| compound | space group | method | result |
|---|---|---|---|
| Cs2AmBr5 | Pnma | r2SCAN+rVV10 | 5p-projected electron count per Cs site in the occupied bands 6.0; Cs 5p-band center vs. VBM (occupied states) -7.56 eV; 6d-projected electron count per Am site in the occupied bands 1.9; 5f-projected electron count per Am site in the occupied bands 6.3; Am 5f-band center vs. VBM (occupied states) -0.84 eV; 4p-projected electron count per Br site in the occupied bands 5.5 |
| Zn2FeTeO6 | P1 | r2SCAN+U | stiffness matrix element C11 290 GPa; stiffness matrix element C12 159 GPa; stiffness matrix element C13 112 GPa; stiffness matrix element C22 256 GPa; stiffness matrix element C23 108 GPa; stiffness matrix element C33 235 GPa |
| Sc6Cu16Al7 | Fm-3m | DFT (r2SCAN) | net magnetic moment μ 0.04 Bohr magnetons per atom |
| Y3Sc | Imm2 | DFT (r2SCAN) | net magnetic moment μ 0.67 Bohr magnetons per atom |